Calculations on ZnMgO2 (Cmmm, #65) with SCAN yield a formation energy from the elements of -2.24 eV/atom.
With DFT (r2SCAN), we obtain for Lu7Pt16Cu8Be (P4/mmm) a compression modulus of 175 GPa.
With DFT (r2SCAN), we obtain for the (100) Pd11Se10 surface (P4/mmm, #123) a r2SCAN E_ads(CH4, molecular) of -0.11 eV.
With RPBE, we obtain for the (11-21) surface of TaGe2 (P6222) (remark: on (11−21), nearest to Ge and Ta) a RPBE dissociative adsorption energy of N2 (adjacent fragments) of -0.84 eV.
Calculations on Ba12TiO8(O2)6 (I4/mmm) with DFT (r2SCAN) yield a ρ of 5.74 g/cm^3 and a cohesive energy per atom of 5.09 eV/atom.
Calculations on GaAuMg (P-62m, #189) with DFT (r2SCAN) yield a formation energy from the elements of -0.45 eV/atom.
With DFT (r2SCAN), we obtain for Al6PtPd2 (I4/mcm, #140) a formation energy from the elements of -0.59 eV/atom.
Calculations on TlPt3Pd5SrSi8 (P1, #1) with DFT (r2SCAN) yield a ρ of 8.42 g/cm^3, an energy relative to competing phases of 30 meV/atom, a cohesive energy per atom of 4.98 eV/atom and a DOS(EF) of 0.14 per eV per atom.